Simulation summary

According to PBEsol on r2SCAN+rVV10 geometries, a vacuum-separated HfO2 (110) slab containing 2 cation planes and constructed from the tetragonal structure (space group P42/nmc) ((a, b, c) = (3.6, 3.6, 5.2) Å for indexing, 2:1 F-for-O exchange on both faces, 2 O replaced per face per 26 Å² cell) (remark: not checked against measurements) has a parent-crystal ΔE vs. bulk monoclinic (P21/c) of 134.8 meV per cation.
At the PBEsol on r2SCAN+rVV10 geometries level, a free-standing (011) slab of polar orthorhombic (Pca21) Hf0.5Zr0.5O2 with 12 cation layers (polar axis along c, alternating Hf and Zr planes, clean surfaces labeled by the as-cut polarization) (remark: not checked against measurements) shows a parent-crystal ΔE vs. bulk monoclinic (P21/c) of 55.2 meV per cation.
According to r2SCAN+rVV10, a free-standing (010) film of 4 cation layers cut from polar orthorhombic (Pca21) ZrO2 (polar axis c, with 2 × (O replaced by 2 F) on each face per 27 Å² cell) (remark: not checked against measurements) has a parent-crystal ΔE vs. bulk monoclinic (P21/c) of 34.8 meV per cation.